Calculations on monoclinic Cu(C₄H₄N₂)(SCN) (P2₁, No. 4) with GW (G0W0@r²SCAN) yield a computed least direct gap of 3.33 eV, a computed band gap with spin-orbit coupling of 3.32 eV and a computed least direct gap with spin-orbit coupling of 3.32 eV.
Calculations on Ag3AuF8 (C222) with r²SCAN yield a field gradient Vzz (Au) of -29.8 ×10²¹ V/m², a field gradient's asymmetry (Au) of 0.08, a quadrupole coupling size (Au) of 395 MHz and a highest NQR line (Au) of 198 MHz.
With r²SCAN+rVV10, we obtain for triclinic C₁₂H₁₀Br₄Hg₂N₄ (P1̄, No. 2) a field gradient Vzz (Hg) of -30.5 ×10²¹ V/m², a field gradient's asymmetry (Hg) of 0.59, a quadrupole coupling size (Hg) of 285 MHz and a highest NQR line (Hg) of 151 MHz.
With r²SCAN+rVV10, we obtain for K6OBr3 (R-3c) a nearest neighbours (K–O) of 2.57 Å and a nearest neighbours (K–Br) of 3.33 Å.